Q: What does r2SCAN meta-GGA give for MgHfN₂ (R-3m, rhombohedral) (at 600 K)?
A: The lattice thermal conductivity is 8.1 W/m·K, the lattice thermal conductivity without isotope scattering is 8.1 W/m·K, the lattice thermal conductivity including grain-boundary scattering (100 nm grains) is 5.9 W/m·K, the lattice thermal diffusivity is 2.4 mm²/s, the isochoric heat capacity per unit volume is 3.43 MJ/(m³ K) and the heat-capacity-weighted anharmonic phonon linewidth as a percentage of frequency is 4.4.

Q: What does r2SCAN+U give for Ba₃MnSn₂O₉ (P-3m1, trigonal) (at 300 K)?
A: The lattice thermal conductivity along the a axis is 6.8 W/m·K, the κ_lat (b axis) is 6.8 W/m·K and the lattice thermal conductivity along the c axis is 6.8 W/m·K.

Task: estimate the r2SCAN meta-GGA result for Y₃ONS₂ (C2/m, monoclinic) (at 600 K).
Answer: lattice thermal conductivity 3.7 W/m·K, lattice thermal conductivity without isotope scattering 3.7 W/m·K, lattice thermal conductivity including grain-boundary scattering (100 nm grains) 2.8 W/m·K, lattice thermal diffusivity 1.8 mm²/s, isochoric heat capacity per unit volume 2.04 MJ/(m³ K) and heat-capacity-weighted anharmonic phonon linewidth as a percentage of frequency 2.6

Q: What does r2SCAN+rVV10 give for Sr₅As₂P₆ (C2/m, monoclinic) (at 600 K)?
A: The lattice thermal conductivity is 1.6 W/m·K, the lattice thermal conductivity without isotope scattering is 1.6 W/m·K, the lattice thermal conductivity including grain-boundary scattering (100 nm grains) is 1.2 W/m·K, the lattice thermal diffusivity is 1.0 mm²/s, the isochoric heat capacity per unit volume is 1.55 MJ/(m³ K) and the heat-capacity-weighted anharmonic phonon linewidth as a percentage of frequency is 3.0.

Task: estimate the r2SCAN+U result for SrFe(PO₄)F₂ (P2₁/c, monoclinic) (at 300 K).
Answer: lattice thermal conductivity 1.3 W/m·K, lattice thermal conductivity without isotope scattering 1.3 W/m·K, lattice thermal conductivity including grain-boundary scattering (100 nm grains) 1.2 W/m·K, lattice thermal diffusivity 0.53 mm²/s, isochoric heat capacity per unit volume 2.49 MJ/(m³ K) and heat-capacity-weighted anharmonic phonon linewidth as a percentage of frequency 3.6

Q: What does r2SCAN meta-GGA give for rock-salt terbium monosulfide (at 300 K) (remark: metallic, and in good metals electrons carry most of the heat; the lattice part leaves out scattering by electrons, so may be too high)?
A: The lattice thermal conductivity is 58 W/m·K, the lattice thermal conductivity without isotope scattering is 58 W/m·K, the lattice thermal conductivity including grain-boundary scattering (100 nm grains) is 14 W/m·K, the lattice thermal diffusivity is 32 mm²/s, the isochoric heat capacity per unit volume is 1.80 MJ/(m³ K) and the heat-capacity-weighted anharmonic phonon linewidth as a percentage of frequency is 0.48.

Task: estimate the r2SCAN meta-GGA result for lanthanum indium oxide (LaInO₃) (P2₁/m, monoclinic) (at 300 K).
Answer: lattice thermal conductivity 6.3 W/m·K, lattice thermal conductivity without isotope scattering 6.3 W/m·K, lattice thermal conductivity including grain-boundary scattering (100 nm grains) 3.9 W/m·K, lattice thermal diffusivity 3.0 mm²/s, isochoric heat capacity per unit volume 2.11 MJ/(m³ K) and heat-capacity-weighted anharmonic phonon linewidth as a percentage of frequency 2.7

Q: What does r2SCAN meta-GGA give for ScAsO₃ (R3m, rhombohedral) (at 300 K)?
A: The lattice thermal conductivity along the a axis is 14 W/m·K, the κ_lat (b axis) is 14 W/m·K and the lattice thermal conductivity along the c axis is 9.7 W/m·K.